Relaxed structures from a DFT study of Pd on Ge's site in GeO2 (P42/mnm)

They can include metastable forms and reference structures, such as a clean host or a free molecule. Learned potentials proposed many of the starting structures, and made any amorphous part.

A periodic cell (Ge47O96Pd), relaxed in HSE06:
144
Lattice="0 8.8155 8.5845 8.8155 0 -8.5845 0 8.8155 -8.5845" pbc="T T T"
O 7.463 7.467 -14.303
Ge 8.808 8.824 -14.294
Ge 6.611 6.611 -12.875
O 5.263 7.963 -12.879
O 7.957 9.674 -12.871
Ge 8.813 4.406 -11.441
O 7.465 7.465 -11.444
Ge 4.41 8.818 -11.45
O 5.759 10.167 -11.446
O 7.464 11.872 -11.446
Ge 8.813 13.221 -11.45
O 7.96 5.261 -10.012
Ge 6.612 6.613 -10.016
O 5.269 7.969 -10.022
O 3.56 9.677 -10.022
O 7.96 9.671 -10.013
Ge 6.612 11.02 -10.017
O 5.263 12.368 -10.012
O 7.954 14.071 -10.021
O 3.073 7.481 -8.662
O 7.465 3.057 -8.584
Ge 8.813 4.406 -8.583
O 5.76 5.757 -8.588
O 7.462 7.467 -8.582
Ge 4.413 8.821 -8.589
O 5.759 10.167 -8.583
O 3.059 11.87 -8.582
O 7.464 11.872 -8.583
Ge 4.408 13.223 -8.582
Ge 8.81 13.218 -8.589
O 5.761 14.572 -8.582
O 7.96 0.856 -7.153
Ge 6.611 2.204 -7.153
O 5.263 3.553 -7.153
O 3.581 5.235 -7.153
O 7.96 5.261 -7.153
Pd 2.204 6.612 -7.153
Ge 6.608 6.61 -7.153
O 0.826 7.989 -7.153
O 5.25 7.956 -7.153
O 3.547 9.658 -7.153
O 7.96 9.671 -7.153
Ge 2.202 11.016 -7.153
Ge 6.612 11.02 -7.153
O 5.263 12.368 -7.153
O 7.973 14.084 -7.153
Ge 6.615 15.429 -7.153
O 5.758 1.351 -5.722
O 3.059 3.056 -5.719
O 7.465 3.057 -5.722
Ge 4.415 4.4 -5.71
Ge 8.813 4.406 -5.724
O 5.76 5.757 -5.719
O 7.462 7.467 -5.725
Ge 4.413 8.821 -5.718
O 1.349 10.168 -5.719
O 5.759 10.167 -5.724
O 3.059 11.87 -5.725
O 7.464 11.872 -5.724
Ge 4.408 13.223 -5.725
Ge 8.81 13.218 -5.718
O 5.761 14.572 -5.725
O 1.335 5.743 -5.644
O 3.073 7.481 -5.645
O 3.555 0.855 -4.294
Ge 2.203 2.204 -4.291
Ge 6.612 2.204 -4.292
O 5.266 3.55 -4.286
O 3.56 5.256 -4.281
O 7.96 5.261 -4.294
Ge 2.204 6.612 -4.256
Ge 6.612 6.613 -4.291
O 0.848 7.968 -4.281
O 5.269 7.968 -4.285
O 3.56 9.677 -4.285
O 7.96 9.671 -4.294
Ge 2.205 11.02 -4.291
Ge 6.612 11.02 -4.29
O 0.853 12.369 -4.294
O 5.263 12.368 -4.294
O 3.555 14.076 -4.298
O 7.954 14.071 -4.285
O 3.057 3.058 -2.86
Ge 4.408 4.407 -2.856
O 5.758 5.759 -2.86
O 7.465 7.465 -2.862
Ge -0.001 8.816 -2.856
Ge 4.41 8.818 -2.857
O 1.351 10.166 -2.86
O 5.759 10.167 -2.86
O 3.057 11.874 -2.862
O 7.464 11.872 -2.86
Ge 4.408 13.223 -2.866
O 1.349 14.573 -2.881
O 5.758 14.574 -2.862
O 3.058 16.282 -2.881
O 1.349 5.757 -2.841
O 3.059 7.467 -2.841
Ge 2.204 15.427 -1.466
Ge 2.205 2.204 -1.431
O 0.852 3.553 -1.428
O 3.555 5.26 -1.424
Ge 2.204 6.612 -1.416
Ge 6.611 6.611 -1.431
O 0.852 7.964 -1.424
O 5.263 7.963 -1.428
O 3.555 9.671 -1.428
O 7.957 9.674 -1.436
Ge 2.203 11.019 -1.431
Ge 6.611 11.02 -1.43
O 0.847 12.362 -1.437
O 5.266 12.365 -1.436
O 3.56 14.071 -1.441
O 0.848 16.784 -1.441
O 1.335 14.558 -0.078
O 1.349 1.352 -0.003
O 1.349 5.758 0.006
O 3.058 7.466 0.006
O 7.463 7.467 -0.003
Ge -0.001 8.817 0.003
Ge 4.41 8.818 0.002
Ge 8.808 8.824 -0.012
O 1.349 10.169 0.003
O 5.758 10.167 0
O 3.059 11.872 -0.003
Ge 4.415 13.216 -0.012
O 0.852 3.553 1.431
O 3.555 5.261 1.431
Ge 2.204 6.612 1.431
O 0.853 7.963 1.431
O 5.263 7.963 1.431
O 3.555 9.671 1.431
Ge 2.205 11.023 1.431
O 0.86 12.382 1.431
O 1.349 5.758 2.856
O 3.058 7.466 2.856
Ge -0.001 8.817 2.86
Ge 4.41 8.818 2.861
O 1.348 10.169 2.86
Ge 2.204 6.612 4.279
O 0.852 7.964 4.286
O 0.847 12.362 4.299
Ge -0.001 8.816 5.718
O 1.351 10.166 5.722

A periodic cell (Ge47O96Pd, charge -1, net moment 1 μB), relaxed in HSE06:
144
Lattice="0 8.8155 8.5845 8.8155 0 -8.5845 0 8.8155 -8.5845" pbc="T T T"
O 7.494 7.495 -14.407
Ge 8.807 8.807 -14.315
O 8.078 5.145 -12.876
Pd 6.611 6.612 -12.876
O 5.145 8.078 -12.876
O 7.955 9.661 -12.876
Ge 6.61 11.014 -12.876
Ge 4.379 8.844 -11.446
Ge 8.807 8.807 -11.437
O 5.751 10.189 -11.436
O 7.47 11.875 -11.448
O 7.494 7.495 -11.345
O 7.976 5.248 -10.011
Ge 6.611 6.612 -9.998
O 5.247 7.976 -10.011
O 3.545 9.678 -10.007
O 7.975 9.69 -10.003
Ge 6.615 11.023 -10.014
O 5.266 12.375 -10.013
O 7.962 14.076 -10.019
O 7.464 3.059 -8.585
Ge 4.407 4.407 -8.582
Ge 8.812 4.411 -8.586
O 5.758 5.758 -8.567
O 3.059 7.464 -8.585
O 7.465 7.465 -8.567
Ge 4.411 8.812 -8.586
O 5.759 10.164 -8.585
O 7.464 11.874 -8.583
Ge 8.812 13.227 -8.582
O 7.975 0.875 -7.165
Ge 6.616 2.208 -7.154
O 5.266 3.56 -7.155
O 3.559 5.267 -7.155
Ge 2.207 6.616 -7.154
O 0.875 7.976 -7.165
O 3.554 9.669 -7.155
O 7.957 9.664 -7.155
Ge 2.204 11.019 -7.152
Ge 6.607 11.016 -7.154
O 5.247 12.349 -7.165
O 7.976 14.063 -7.157
Ge 6.611 15.427 -7.169
O 7.962 5.261 -7.149
Ge 6.611 6.612 -7.145
O 5.261 7.963 -7.149
O 5.729 14.544 -5.823
O 5.752 1.374 -5.732
O 3.063 3.063 -5.738
O 7.47 3.06 -5.719
Ge 4.403 4.403 -5.723
O 1.373 5.752 -5.732
O 5.758 5.758 -5.718
O 3.06 7.47 -5.72
O 7.465 7.465 -5.718
Ge 4.406 8.817 -5.722
O 1.35 10.165 -5.721
O 5.753 10.164 -5.72
O 7.471 11.85 -5.732
O 3.058 11.874 -5.721
Ge 4.416 13.232 -5.73
O 3.499 0.908 -4.292
Ge 2.204 2.204 -4.292
O 0.908 3.5 -4.292
O 5.262 3.557 -4.292
O 3.557 5.263 -4.292
O 7.962 5.261 -4.292
Ge 2.198 6.61 -4.292
Ge 6.611 6.612 -4.292
O 0.846 7.955 -4.292
O 5.261 7.962 -4.292
O 3.553 9.67 -4.292
O 7.961 9.666 -4.292
Ge 2.204 11.019 -4.292
Ge 6.613 11.025 -4.292
O 0.855 12.368 -4.292
O 5.268 12.377 -4.292
O 3.562 14.083 -4.292
Ge 2.209 15.429 -4.292
Ge 0.028 4.38 -2.861
Ge 4.403 4.403 -2.86
O 1.373 5.752 -2.851
O 5.758 5.758 -2.865
O 3.06 7.47 -2.864
O 7.465 7.465 -2.865
Ge 4.406 8.817 -2.862
O 1.35 10.165 -2.863
O 5.753 10.164 -2.864
O 7.471 11.85 -2.851
O 3.058 11.874 -2.863
Ge 0.001 13.222 -2.862
Ge 4.416 13.232 -2.853
O 1.348 14.568 -2.864
O 3.034 16.287 -2.851
O 3.063 3.063 -2.845
O 5.728 14.544 -2.761
Ge 2.204 2.204 -1.427
O 0.862 3.546 -1.423
O 3.559 5.267 -1.429
Ge 2.207 6.616 -1.429
Ge 6.611 6.612 -1.438
O 0.875 7.976 -1.418
O 5.261 7.963 -1.435
O 3.554 9.669 -1.428
O 7.957 9.664 -1.429
Ge 2.204 11.019 -1.431
Ge 6.607 11.016 -1.429
O 5.247 12.349 -1.418
O 0.853 12.37 -1.428
O 3.533 14.063 -1.418
Ge 2.2 15.423 -1.429
O 0.848 16.772 -1.429
Ge 0 0 -0.001
O 1.351 1.351 0.002
O 3.056 3.056 0.002
Ge 4.407 4.407 -0.001
O 1.349 5.759 0
O 5.758 5.758 -0.016
O 3.059 7.464 0.001
O 7.465 7.465 -0.016
Ge 0 8.816 0.002
Ge 4.411 8.812 0.002
O 1.351 10.167 0
O 5.759 10.164 0.001
O 3.056 11.872 0
O 1.349 14.575 0.001
O 0.853 3.555 1.43
O 3.533 5.248 1.42
Ge 2.2 6.608 1.43
O 0.848 7.957 1.43
O 5.247 7.976 1.428
O 3.545 9.678 1.424
Ge 2.204 11.019 1.428
O 0.862 12.361 1.424
O 1.345 10.16 2.846
Ge 0.001 4.407 2.863
O 1.348 5.753 2.865
O 3.034 7.472 2.853
Ge 0.004 8.82 2.861
Ge 4.379 8.844 2.862
Ge 0.028 13.195 2.862
O 0.851 7.961 4.293
Ge 0.004 8.82 5.725
O 1.345 10.16 5.739

A periodic cell (Ge47O96Pd), relaxed in DD-r2SCAN (24.9% exact exchange):
144
Lattice="0 8.7384 8.5328 8.7384 0 -8.5328 0 8.7384 -8.5328" pbc="T T T"
O 7.4 7.405 -14.217
Ge 8.729 8.748 -14.208
Ge 6.553 6.553 -12.798
O 5.219 7.891 -12.801
O 7.885 9.592 -12.792
Ge 8.736 4.367 -11.372
O 7.403 7.402 -11.375
Ge 4.371 8.741 -11.381
O 5.706 10.075 -11.377
O 7.401 11.771 -11.377
Ge 8.736 13.105 -11.381
O 7.888 5.217 -9.952
Ge 6.554 6.555 -9.955
O 5.226 7.897 -9.961
O 3.527 9.595 -9.961
O 7.888 9.589 -9.952
Ge 6.553 10.923 -9.956
O 5.219 12.258 -9.952
O 7.881 13.95 -9.961
O 3.05 7.419 -8.611
O 7.402 3.033 -8.533
Ge 8.736 4.368 -8.531
O 5.707 5.703 -8.536
O 7.399 7.405 -8.53
Ge 4.375 8.745 -8.537
Ge 8.737 8.739 -8.53
O 5.706 10.075 -8.531
O 3.035 11.769 -8.53
O 7.401 11.771 -8.531
Ge 4.37 13.107 -8.53
Ge 8.732 13.101 -8.537
O 5.708 14.442 -8.53
O 7.885 0.853 -7.11
Ge 6.553 2.185 -7.11
O 5.221 3.517 -7.11
O 3.552 5.186 -7.11
O 7.888 5.217 -7.11
Pd 2.184 6.554 -7.11
Ge 6.55 6.552 -7.11
O 0.817 7.921 -7.11
O 5.205 7.883 -7.11
O 3.513 9.575 -7.11
O 7.888 9.589 -7.11
Ge 2.182 10.92 -7.11
Ge 6.553 10.923 -7.11
O 5.219 12.257 -7.11
O 7.902 13.964 -7.11
Ge 6.557 15.294 -7.11
O 5.705 1.336 -5.687
O 3.035 3.031 -5.684
O 7.402 3.033 -5.687
Ge 4.378 4.36 -5.675
Ge 8.736 4.368 -5.689
O 5.707 5.703 -5.684
O 7.399 7.405 -5.69
Ge 4.375 8.745 -5.683
Ge 8.737 8.739 -5.69
O 1.334 10.077 -5.684
O 5.706 10.075 -5.689
O 3.035 11.769 -5.69
O 7.401 11.771 -5.689
Ge 4.37 13.107 -5.69
Ge 8.732 13.101 -5.683
O 5.708 14.442 -5.69
O 1.319 5.689 -5.608
O 3.049 7.419 -5.608
O 3.521 0.85 -4.268
Ge 2.183 2.184 -4.265
Ge 6.553 2.185 -4.265
O 5.222 3.516 -4.26
O 3.526 5.212 -4.255
O 7.888 5.217 -4.268
Ge 6.554 6.555 -4.265
O 0.843 7.896 -4.255
O 5.226 7.897 -4.259
O 3.527 9.595 -4.259
O 7.888 9.589 -4.268
Ge 2.185 10.924 -4.265
Ge 6.553 10.923 -4.263
O 0.848 12.258 -4.268
O 5.219 12.258 -4.268
O 7.881 13.95 -4.259
O 3.521 13.955 -4.272
Ge 2.184 6.554 -4.23
O 1.334 14.442 -2.863
O 3.034 16.142 -2.864
O 3.032 3.034 -2.842
Ge 4.369 4.369 -2.838
O 1.334 5.704 -2.823
O 5.704 5.706 -2.842
O 3.034 7.404 -2.823
O 7.403 7.402 -2.845
Ge -0.001 8.739 -2.838
Ge 4.371 8.741 -2.839
O 1.336 10.074 -2.842
O 5.706 10.075 -2.843
O 3.032 11.772 -2.845
O 7.401 11.771 -2.843
Ge 4.369 13.107 -2.849
O 5.704 14.444 -2.845
Ge 2.184 15.292 -1.457
Ge 2.185 2.185 -1.422
O 0.848 3.519 -1.419
O 3.521 5.217 -1.415
Ge 2.184 6.554 -1.407
Ge 6.553 6.553 -1.422
O 0.847 7.891 -1.415
O 5.219 7.891 -1.419
O 3.521 9.588 -1.419
O 7.885 9.592 -1.427
Ge 2.183 10.923 -1.422
Ge 6.553 10.923 -1.422
O 0.842 12.251 -1.428
O 5.222 12.255 -1.427
O 3.526 13.951 -1.432
O 0.843 16.634 -1.432
O 1.319 14.427 -0.079
O 1.334 1.338 -0.003
O 1.335 5.704 0.006
O 3.034 7.404 0.006
O 7.4 7.405 -0.003
Ge 4.371 8.74 0.002
Ge 8.729 8.748 -0.012
O 1.334 10.078 0.003
O 5.705 10.075 0
O 3.035 11.77 -0.003
Ge 4.378 13.099 -0.012
O 0.847 3.519 1.423
O 3.521 5.217 1.423
Ge 2.184 6.554 1.423
O 0.847 7.891 1.423
O 5.219 7.891 1.423
O 3.521 9.589 1.423
Ge 2.186 10.927 1.423
O 0.856 12.271 1.423
O 1.335 5.704 2.839
O 3.034 7.404 2.839
Ge 4.371 8.74 2.844
O 1.334 10.078 2.843
Ge 2.184 6.554 4.253
O 0.847 7.891 4.261
O 0.842 12.251 4.274
Ge -0.001 8.739 5.684
O 1.336 10.074 5.688

A periodic cell (Ge47O96Pd, charge -1, net moment 1 μB), relaxed in DD-r2SCAN (24.9% exact exchange):
144
Lattice="0 8.7384 8.5328 8.7384 0 -8.5328 0 8.7384 -8.5328" pbc="T T T"
O 7.469 7.47 -14.392
O 7.975 5.132 -12.798
Pd 6.553 6.554 -12.798
O 5.131 7.976 -12.798
O 7.883 9.578 -12.803
Ge 6.554 10.915 -12.799
Ge 8.725 8.726 -11.378
Ge 4.35 8.755 -11.374
O 5.698 10.092 -11.369
O 7.406 11.771 -11.379
O 7.412 7.413 -11.286
Ge 6.555 10.924 -9.953
O 5.224 12.267 -9.952
O 7.889 13.954 -9.96
O 7.905 5.209 -9.945
Ge 6.533 6.534 -9.931
O 5.208 7.906 -9.945
O 3.515 9.596 -9.949
O 7.893 9.596 -9.949
O 7.394 3.045 -8.535
Ge 8.736 4.372 -8.533
O 5.696 5.697 -8.497
O 3.044 7.395 -8.535
O 7.394 7.396 -8.517
Ge 4.371 8.737 -8.532
Ge 8.73 8.731 -8.533
O 5.703 10.077 -8.53
O 7.403 11.769 -8.533
Ge 4.376 13.115 -8.53
Ge 8.735 13.11 -8.53
O 7.925 0.901 -7.139
Ge 6.561 2.188 -7.112
O 5.215 3.517 -7.103
O 3.516 5.216 -7.103
O 7.892 5.218 -7.103
Ge 2.187 6.562 -7.112
Ge 6.55 6.551 -7.099
O 0.899 7.927 -7.139
O 5.217 7.893 -7.103
O 3.521 9.589 -7.111
O 7.882 9.58 -7.111
Ge 2.19 10.929 -7.11
Ge 6.551 10.922 -7.109
O 5.213 12.251 -7.114
O 7.898 13.941 -7.118
Ge 6.573 15.313 -7.132
O 5.694 14.434 -5.777
O 5.705 1.35 -5.697
O 3.033 3.034 -5.695
O 7.405 3.038 -5.684
Ge 4.363 4.364 -5.684
O 1.349 5.706 -5.697
O 5.703 5.704 -5.68
O 3.037 7.406 -5.684
O 7.401 7.402 -5.683
Ge 0.001 8.74 -5.713
Ge 4.368 8.74 -5.686
O 1.34 10.079 -5.687
O 5.7 10.075 -5.684
O 3.037 11.776 -5.685
O 7.408 11.755 -5.694
Ge 4.381 13.121 -5.685
O 3.483 0.885 -4.265
Ge 2.184 2.185 -4.265
O 0.884 3.485 -4.265
O 5.218 3.521 -4.263
O 3.52 5.219 -4.263
O 7.889 5.218 -4.265
Ge 2.176 6.555 -4.266
Ge 6.553 6.554 -4.265
O 0.839 7.884 -4.27
O 5.217 7.89 -4.265
O 3.519 9.589 -4.265
O 7.888 9.587 -4.267
Ge 2.184 10.923 -4.265
Ge 6.552 10.932 -4.264
O 0.849 12.258 -4.265
O 5.223 12.268 -4.26
O 3.529 13.962 -4.26
Ge 2.192 15.292 -4.264
O 7.403 7.405 -2.85
O 3.039 3.04 -2.833
Ge 0.015 4.351 -2.841
Ge 4.367 4.368 -2.841
O 1.352 5.7 -2.836
O 5.705 5.706 -2.847
O 3.032 7.408 -2.846
Ge 4.367 8.739 -2.844
O 1.331 10.07 -2.845
O 5.701 10.071 -2.846
O 3.028 11.768 -2.843
O 7.401 11.759 -2.833
Ge 0 13.106 -2.844
Ge 4.367 13.107 -2.817
O 1.331 14.441 -2.846
O 3.019 16.141 -2.833
O 5.637 14.377 -2.671
Ge 2.19 2.191 -1.42
O 0.857 3.516 -1.417
O 3.527 5.225 -1.419
Ge 2.185 6.556 -1.421
Ge 6.556 6.557 -1.432
O 0.857 7.894 -1.416
O 5.214 7.89 -1.427
O 3.518 9.587 -1.419
O 7.891 9.592 -1.427
Ge 2.178 10.917 -1.42
Ge 6.545 10.921 -1.418
O 5.181 12.208 -1.391
O 0.847 12.258 -1.419
O 3.468 13.92 -1.391
Ge 2.181 15.285 -1.418
O 0.852 16.631 -1.427
Ge 0.009 0.01 -0.009
O 1.346 1.347 -0.006
O 3.039 3.041 0.002
O 1.338 5.704 0.003
O 5.712 5.713 -0.014
O 3.03 7.404 0
O 7.41 7.412 -0.033
Ge 4.37 8.737 0.002
O 1.328 10.068 0
O 5.712 10.064 0.005
O 3.022 11.761 0.008
Ge 4.359 13.098 0.012
O 1.324 14.452 0.005
O 0.849 3.522 1.422
O 3.511 5.214 1.418
Ge 2.183 6.552 1.423
O 0.841 7.883 1.421
O 5.201 7.899 1.415
O 3.511 9.592 1.419
Ge 2.178 10.918 1.423
O 0.853 12.251 1.419
Ge 0.001 4.369 2.846
O 1.336 5.701 2.849
O 3.015 7.409 2.839
Ge 0 8.74 2.844
Ge 4.353 8.757 2.843
O 1.329 10.068 2.836
Ge 0.017 13.092 2.843
O 0.847 7.889 4.266
Ge 0.005 8.744 5.687
O 1.335 10.074 5.698

A periodic cell (Ge47O96Pd), relaxed in r2SCAN:
144
Lattice="0 8.8232 8.6103 8.8232 0 -8.6103 0 8.8232 -8.6103" pbc="T T T"
O 7.47 7.475 -14.345
Ge 8.814 8.833 -14.336
Ge 6.616 6.617 -12.914
O 5.268 7.969 -12.918
O 7.962 9.684 -12.908
Ge 8.82 4.409 -11.475
O 7.473 7.473 -11.478
Ge 4.414 8.826 -11.484
O 5.763 10.175 -11.481
O 7.472 11.884 -11.481
Ge 8.82 13.232 -11.485
O 5.276 7.975 -10.052
O 3.563 9.688 -10.052
O 7.958 14.083 -10.052
O 7.966 5.266 -10.042
Ge 6.618 6.619 -10.045
O 7.966 9.681 -10.042
Ge 6.617 11.029 -10.047
O 5.268 12.378 -10.042
O 3.08 7.492 -8.697
O 7.472 3.061 -8.61
Ge 8.821 4.41 -8.608
O 5.764 5.76 -8.614
O 7.469 7.475 -8.607
Ge 4.418 8.83 -8.615
Ge 8.822 8.824 -8.607
O 5.763 10.175 -8.608
O 3.063 11.881 -8.607
O 7.472 11.884 -8.608
Ge 4.412 13.234 -8.607
Ge 8.816 13.228 -8.615
O 5.765 14.583 -8.607
O 7.964 0.859 -7.175
Ge 6.617 2.206 -7.175
O 5.27 3.553 -7.175
O 3.59 5.233 -7.175
O 7.965 5.266 -7.175
Pd 2.206 6.618 -7.175
Ge 6.613 6.616 -7.174
O 0.821 8.002 -7.175
O 5.254 7.96 -7.175
O 3.548 9.666 -7.175
O 7.965 9.681 -7.174
Ge 2.204 11.025 -7.175
Ge 6.617 11.029 -7.175
O 5.269 12.378 -7.175
O 7.98 14.098 -7.175
Ge 6.621 15.443 -7.175
O 5.762 1.351 -5.739
O 3.063 3.059 -5.735
O 7.472 3.061 -5.739
Ge 4.421 4.403 -5.726
Ge 8.821 4.41 -5.741
O 1.331 5.743 -5.652
O 5.764 5.76 -5.735
O 3.08 7.492 -5.652
O 7.469 7.475 -5.742
Ge 4.418 8.83 -5.734
Ge 8.822 8.824 -5.742
O 1.348 10.176 -5.735
O 5.763 10.175 -5.741
O 3.063 11.881 -5.742
O 7.472 11.884 -5.741
Ge 4.412 13.234 -5.742
Ge 8.816 13.228 -5.734
O 5.765 14.583 -5.742
O 3.557 0.857 -4.307
Ge 2.204 2.205 -4.304
Ge 6.617 2.206 -4.304
O 5.272 3.551 -4.298
O 3.562 5.261 -4.292
O 7.966 5.266 -4.307
Ge 2.205 6.618 -4.266
Ge 6.618 6.619 -4.304
O 0.849 7.974 -4.292
O 5.276 7.975 -4.297
O 3.563 9.688 -4.297
O 7.966 9.681 -4.307
Ge 2.207 11.03 -4.304
Ge 6.617 11.029 -4.302
O 0.854 12.378 -4.307
O 5.268 12.378 -4.307
O 3.557 14.089 -4.312
O 7.958 14.083 -4.297
O 3.06 3.062 -2.868
Ge 4.412 4.411 -2.863
O 5.761 5.763 -2.868
O 7.473 7.473 -2.871
Ge -0.001 8.824 -2.863
Ge 4.414 8.826 -2.865
O 1.351 10.173 -2.868
O 5.763 10.175 -2.868
O 3.06 11.885 -2.871
O 7.472 11.884 -2.868
Ge 4.412 13.235 -2.875
O 1.349 14.584 -2.891
O 5.761 14.586 -2.871
O 3.062 16.298 -2.891
O 1.349 5.761 -2.848
O 3.062 7.474 -2.848
Ge 2.206 15.441 -1.472
Ge 2.207 2.207 -1.435
O 0.854 3.555 -1.431
O 3.557 5.266 -1.427
Ge 2.205 6.618 -1.419
Ge 6.616 6.617 -1.435
O 0.854 7.969 -1.427
O 5.268 7.969 -1.431
O 3.557 9.68 -1.431
O 7.962 9.684 -1.441
Ge 2.204 11.029 -1.435
Ge 6.617 11.029 -1.435
O 0.848 12.37 -1.442
O 5.272 12.375 -1.441
O 3.562 14.084 -1.446
O 0.849 16.798 -1.446
O 1.331 14.566 -0.087
O 1.348 1.353 -0.004
O 1.349 5.761 0.007
O 3.062 7.474 0.007
O 7.47 7.475 -0.004
Ge 4.413 8.826 0.002
Ge 8.814 8.833 -0.013
O 1.348 10.177 0.003
O 5.762 10.174 0
O 3.063 11.882 -0.004
Ge 4.421 13.226 -0.013
O 0.854 3.554 1.436
O 3.557 5.266 1.436
Ge 2.205 6.618 1.436
O 0.854 7.969 1.436
O 5.269 7.969 1.436
O 3.557 9.681 1.436
Ge 2.207 11.033 1.436
O 0.863 12.393 1.436
O 1.349 5.761 2.865
O 3.062 7.474 2.865
Ge 4.413 8.826 2.869
O 1.348 10.177 2.869
Ge 2.206 6.618 4.291
O 0.854 7.969 4.299
O 0.848 12.37 4.313
Ge -0.001 8.824 5.735
O 1.351 10.173 5.739

A periodic cell (Ge47O96Pd, charge -1, net moment 1 μB), relaxed in r2SCAN:
144
Lattice="0 8.8232 8.6103 8.8232 0 -8.6103 0 8.8232 -8.6103" pbc="T T T"
O 7.505 7.506 -14.458
Ge 8.816 8.817 -14.358
O 8.083 5.151 -12.914
Pd 6.617 6.618 -12.914
O 5.15 8.084 -12.914
O 7.96 9.67 -12.914
Ge 6.615 11.023 -12.914
Ge 8.816 8.817 -11.472
Ge 4.383 8.851 -11.479
O 5.755 10.197 -11.469
O 7.478 11.887 -11.482
O 7.502 7.503 -11.374
O 7.981 5.254 -10.04
Ge 6.616 6.617 -10.026
O 5.253 7.982 -10.04
O 3.547 9.688 -10.037
O 7.981 9.701 -10.032
Ge 6.621 11.033 -10.043
O 5.272 12.385 -10.043
O 7.968 14.09 -10.049
O 7.47 3.064 -8.61
Ge 4.41 4.411 -8.606
Ge 8.819 4.416 -8.611
O 5.761 5.762 -8.591
O 3.063 7.471 -8.61
O 7.472 7.473 -8.592
Ge 4.415 8.82 -8.611
O 5.763 10.172 -8.61
O 7.471 11.886 -8.608
Ge 8.819 13.239 -8.607
O 7.983 0.88 -7.187
Ge 6.621 2.21 -7.175
O 5.271 3.561 -7.175
O 3.56 5.273 -7.175
O 7.968 5.267 -7.169
Ge 2.209 6.622 -7.175
Ge 6.617 6.618 -7.165
O 0.879 7.984 -7.187
O 5.266 7.969 -7.169
O 3.556 9.679 -7.176
O 7.961 9.674 -7.176
Ge 2.205 11.03 -7.174
Ge 6.613 11.026 -7.175
O 5.252 12.358 -7.186
O 7.98 14.077 -7.178
Ge 6.618 15.442 -7.193
O 3.066 3.067 -5.755
O 5.731 14.555 -5.845
O 5.755 1.373 -5.749
O 7.477 3.064 -5.736
Ge 4.406 4.407 -5.74
O 1.372 5.757 -5.749
O 5.761 5.762 -5.734
O 3.063 7.479 -5.736
O 7.472 7.474 -5.735
Ge 4.41 8.825 -5.738
O 1.349 10.174 -5.737
O 5.756 10.172 -5.736
O 3.061 11.886 -5.737
O 7.478 11.862 -5.749
Ge 4.418 13.242 -5.746
O 3.501 0.91 -4.304
Ge 2.205 2.206 -4.304
O 0.909 3.502 -4.304
O 5.267 3.559 -4.304
O 3.558 5.269 -4.304
O 7.967 5.267 -4.304
Ge 2.199 6.616 -4.304
Ge 6.617 6.618 -4.304
O 0.846 7.961 -4.304
O 5.266 7.968 -4.304
O 3.554 9.681 -4.304
O 7.966 9.677 -4.304
Ge 2.205 11.029 -4.304
Ge 6.618 11.036 -4.304
O 0.856 12.378 -4.304
O 5.274 12.389 -4.304
O 3.564 14.098 -4.304
Ge 2.211 15.443 -4.304
O 3.066 3.067 -2.853
Ge 0.027 4.384 -2.869
Ge 4.407 4.408 -2.868
O 1.372 5.756 -2.859
O 5.761 5.762 -2.873
O 3.062 7.479 -2.872
O 7.473 7.474 -2.873
Ge 4.41 8.825 -2.87
O 1.349 10.173 -2.871
O 5.756 10.172 -2.872
O 3.061 11.885 -2.871
O 7.478 11.862 -2.859
Ge 0 13.234 -2.87
Ge 4.417 13.242 -2.86
O 1.347 14.58 -2.872
O 3.038 16.302 -2.859
O 5.728 14.553 -2.76
Ge 2.205 2.207 -1.431
O 0.863 3.548 -1.426
O 3.561 5.273 -1.432
Ge 2.209 6.622 -1.433
Ge 6.617 6.618 -1.443
O 0.876 7.982 -1.422
O 5.266 7.969 -1.439
O 3.555 9.679 -1.432
O 7.962 9.674 -1.433
Ge 2.205 11.029 -1.434
Ge 6.612 11.026 -1.433
O 0.855 12.38 -1.432
O 5.25 12.356 -1.421
O 3.531 14.075 -1.421
Ge 2.201 15.437 -1.433
O 0.85 16.786 -1.433
Ge 0 0.001 -0.001
O 1.351 1.352 0.001
O 3.06 3.061 0.002
Ge 4.411 4.412 -0.001
O 1.348 5.764 0.001
O 5.762 5.763 -0.016
O 3.062 7.472 0.002
O 7.472 7.474 -0.017
Ge -0.001 8.824 0.003
Ge 4.414 8.82 0.003
O 1.35 10.175 0.001
O 5.763 10.172 0.002
O 3.059 11.883 0.001
O 1.347 14.587 0.002
O 0.855 3.557 1.435
O 3.534 5.253 1.424
Ge 2.201 6.614 1.435
O 0.849 7.963 1.435
O 5.253 7.982 1.432
O 3.547 9.688 1.429
Ge 2.205 11.029 1.434
O 0.863 12.371 1.429
Ge 0.001 4.411 2.872
O 1.348 5.757 2.874
O 3.038 7.479 2.861
Ge 0.004 8.828 2.87
Ge 4.383 8.851 2.871
O 1.344 10.168 2.856
Ge 0.027 13.208 2.871
O 0.852 7.967 4.306
Ge 0.004 8.828 5.742
O 1.344 10.169 5.757
